{"compound": "BaSrS2O8", "space_group": "R-3", "system": "at 15 GPa", "method": "PET-MAD-S 1.6+D3(BJ) (machine-learned potential)", "V/N [Å3/atom]": 11.9}
{"compound": "AlAgCu₂", "space_group": "#10", "system": "fixed NiAgCu₂ cell", "method": "DFT-LDA", "DOS near EF (about ±0.2 eV) [states/eV per atom]": 0.276, "mean magnitude of the group velocity on the Fermi surface [10⁵ m/s]": 9.243}
{"compound": "La₃Y₃In₃Mg₂Al", "space_group": "#44", "method": "DFT (PBEsol)", "K0 [GPa]": 54}
{"compound": "Mg₂Zr₂Au₂AgZn", "space_group": "#115", "method": "HSE06 hybrid DFT", "DOS near EF (about ±0.2 eV) [states/eV per atom]": 0.232}
{"compound": "Sn₃Ge₅", "space_group": "#115", "system": "+1.5% biaxial strain parallel to (110), zero out-of-plane strain", "method": "DFT (PBEsol)", "remark": "without LO-TO splitting", "maximum zone-center phonon frequency (no LO-TO splitting) [cm-1]": 241}
{"compound": "PrRuSi", "space_group": "P4/nmm", "method": "LDA+SOC", "remark": "4f levels left out", "calculated band gap Eg [eV]": 0.00}
{"compound": "MgCdHg₃S₅", "space_group": "#160", "system": "-4.5% biaxial strain parallel to (10-10), zero out-of-plane strain", "method": "r2SCAN meta-GGA", "remark": "without LO-TO splitting", "maximum zone-center phonon frequency (no LO-TO splitting) [cm-1]": 403}
{"compound": "ZnSe (zinc selenide)", "space_group": "#136", "experiment": "ZnSe (F-43m): formation enthalpy -163.2 kJ/mol (298 K)", "method": "vdW-DF3-opt2", "heat of formation [eV per atom]": -0.61}
{"compound": "PtAlPb", "space_group": "F-43m", "method": "PBEsol+SOC", "heat of formation [eV per atom]": -0.33}
{"compound": "BSi₂P", "space_group": "#122", "method": "r2SCAN meta-GGA", "lowest zone-centre optic mode frequency (negative when imaginary) [cm-1]": 218.4, "Tr(κL)/3 at 300 K [W m⁻¹ K⁻¹]": 162.5, "in-plane (⊥ c) lattice thermal conductivity at 300 K [W m⁻¹ K⁻¹]": 161.0, "c-axis κ_lat at 300 K [W m⁻¹ K⁻¹]": 165.5, "average lattice thermal conductivity of the isotopically pure crystal at 300 K [W m⁻¹ K⁻¹]": 173.2}
{"compound": "RbAgO2", "space_group": "Pmmm", "system": "on the lattice of KAgO2", "method": "DFT (PBEsol)", "calculated Eg (direct) [eV]": 1.275}
{"compound": "ScTaAg₈", "space_group": "#83", "method": "MACE-MPA-0 (machine-learned potential)", "heat of formation [eV per atom]": 0.08}
{"compound": "NaBrF2", "space_group": "P63/mmc", "method": "PET-MAD-S 1.6 (machine-learned potential)", "V/N [Å3/atom]": 18.2}
{"compound": "AgZrPO5", "space_group": "C2/c", "method": "HLE16", "remark": "doubtful", "me* [mₑ]": 1.53}
{"compound": "TaWCN", "space_group": "#31", "method": "HSE06 hybrid DFT", "calculated band gap Eg [eV]": 0.00}
{"compound": "Mg2InHf3Ir6", "space_group": "Immm", "method": "HSE06 hybrid DFT", "calculated band gap Eg [eV]": 0.00}